Computed values

compound & symmetry & system & method & remark & result \\
\hline
monoclinic (P21/c) ZrO2 with Al on 3.12% of the cation sites and H on 1.56% of the anion sites & - & stress-free, one quasi-random Zr31AlO63H cell & DFT (r2SCAN) & - & tr(ε^S)/3 (static, relative) 19.5; ε$_{min}$^S (static, smallest principal value) 16.2; second-largest principal static permittivity at constant strain 20.4; largest principal static dielectric constant at fixed strain 21.8 \\
O-covered Mo(110) (0.50 ML, threefold sites, 2×1) & - & C atom (in C9H21O3Ti; bonded to 3 H and C; one of 6 alike) of reacted Ti(OiPr)4 (split into C9H21O3Ti (on Mo and O) and C3H7O (on Mo)), at a coverage of 0.55/nm² & r2SCAN ΔSCF on r2SCAN+rVV10 geometries & its lab check passed, but had no case like this; other products may be lower & C 1s core-level binding energy relative to E$_{F}$ (calibrated against one experimental peak) 284.65 eV \\
baddeleyite (ZrO$_{2}$) & - & nearest-neighbor C$_{O}$–H$_{i}$ pair, +3 charge state, on the oxygen site with 3 zirconium neighbors between 2.05 and 2.16 Å & DFT (r2SCAN) & - & Q_Zr (Bader, single atom at r = 3.3 Å from the defect centre) 2.67 e; Q_Zr (Bader, single atom at r = 3.4 Å from the defect centre) 2.66 e; Q_O (Bader, single atom at r = 4.4 Å from the defect centre) -1.32 e \\
reaction Ir(EtCp)(cod)* → Ir(cyclo[CCH2CH2CHCHCH2CH2CH])(EtCp)* + H* on Ir(211) precovered with 7.7 NH per nm² & - & 1.82 nm² cell, cod: 1,5-cyclooctadiene & harmonic transition-state theory on r2SCAN+rVV10//rev-vdW-DF2 & the same calculation in rev-vdW-DF2 missed its lab check on clean surfaces' barriers; an adsorbed state may be short-lived; may be too fast, as any rise to the separated fragments isn't counted & 200 °C forward rate constant, log10(k/s⁻¹) 5.3; 300 °C forward rate constant, log10(k/s⁻¹) 6.6; 400 °C forward rate constant, log10(k/s⁻¹) 7.6 \\
Al$_{2}$SbAs & P$\bar{4}$m2, no. 115 & Ta$_{Al}$, ordered phase of the alloy & hybrid DFT (HSE06) & spin-orbit coupling matters here, and is left out; less sure for a partly filled d or f shell & (0/+) thermodynamic transition level above the valence band edge 0.58 eV; (0/+) thermodynamic transition level below the conduction band edge 0.76 eV \\
a-InGaZnO$_{4}$ (cooling rate 3 K/ps) & - & O atom (bonded to 2 In and 1 Zn; 3.49 Å from the defect) at an O vacancy with one H 3.4 Å away (charge -1; as H on metal; the missing O was bonded to 2 Ga and 2 Zn; the metals nearest to the vacant site are Zn at 1.3 Å, Zn at 1.6 Å, Ga at 2.3 Å, In at 2.8 Å and Ga at 3.2 Å) & DFT (r2SCAN) & such values missed their lab check; a learned potential made the glass; it may ionize in a larger cell; metals trap two of the electrons, and in HSE06 such forms are almost never as stable as charge +1 & ¹⁷O C_Q 6.33 MHz; asymmetry η$_{Q}$ of the quadrupole coupling tensor 0.43 \\
Al-Nb compound Al$_{3}$Nb & I4/mmm, no. 139 & nearest-neighbor H$_{i}$–V$_{Nb}$ pair, D0₂₂ phase & LAK + defect scattering theory & not checked against measurements; only the initial slope, as a whole at.% may add far less; may not be converged with the cell's size & Δρ$_{0}$,avg/c in the dilute limit 93.5 μΩ cm per at.% \\
zinc-blende GaAs & F$\bar{4}$3m, no. 216 & nearest-neighbor Zn$_{Ga}$–V$_{Ga}$ pair, total spin moment of 0 μB in the -2 charge state and 1 μB in the -3 charge state & hybrid DFT (HSE06) & the same atoms are lower as another defect; the spin is unsure; a lower electronic state was found; the pair isn't bound at some charges; such values missed their lab check & E(q = -2, R$_{eq}$ of q = -3) − E(q = -2, R$_{eq}$ of q = -2) 0.24 eV; E(q = -3, R$_{eq}$ of q = -2) − E(q = -3, R$_{eq}$ of q = -3) 0.89 eV \\
slab of Si(110) whose top-layer atoms are each capped with one H & - & etch step (*Si)(*SiH)2Si• + FNO(g) → (*Si)(*SiH)2SiF + NO(g) (the dangling bond taking F from FNO), 1.25 nm² surface cell & r2SCAN+rVV10 & other bonds change too; so low a frequency is only rough & ν$_{imag}$(TS) (lower bound) 101 cm⁻¹ \\
gaseous ScCl3(NMe3)⁻ & - & doublet, anion of: trichloro(trimethylamine)scandium & ωB97X-D3(BJ) & - & maximum Hirshfeld spin population ρ$_{s}$(Cl) 0.03; Hirshfeld spin population summed over the Me3N ligand 0.07 \\
(0001) slab in vacuum with 7 cation layers cleaved from bulk wurtzite GaN (space group P6_3mc) & - & 2×2 cell, 3 pairs of OH⁻ (+ face) and H⁺ (− face), 1 Ga → Sc per 35 Å² cell, dopants in the outermost cation plane at the − face & one-shot HSE06 on r2SCAN+rVV10 orbitals and geometries & the same calculation in r2SCAN+rVV10 missed its lab check & Sc dopant segregation energy from the center of the film (negative favors segregation) 0.058 eV per Sc \\
aqueous conversion of [Hf(C2H2O3)(H2O)6]²⁺ (dodecahedral, singlet, ligand bound by 1 alcohol O and 1 carboxyl O) to [Hf(C2H3O3)(OH)(H2O)4]²⁺ (pentagonal bipyramidal, singlet, ligand bound by 1 alcohol OH and 1 carboxyl O, protonated at coordinated alcohol O) & - & balanced by liquid water; ligand, in any protonation state: glycolate & PBE0-D3(BJ)/SMD//B3LYP-D4 with no outer waters & not checked against measurements & standard free energy change ΔG° at 25 °C -7.4 kJ mol⁻¹ \\